Crystal, System, Functional, Remark, Shortest bond from adsorbate F to surface Sr [Å], Shortest bond from adsorbate H to surface O [Å], "Minimum H-bond length, surface O-H···F (H···acceptor distance) [Å]"
HF on clean tetragonal SrTiO3(001) with an outermost SrO layer, "coverage 0.83 per nm², reacted: split into F (on Sr) and H (on O), 1 F-H bond opened", r²SCAN+rVV10, the real surface's reconstruction is left out, 2.47, 0.98, 1.59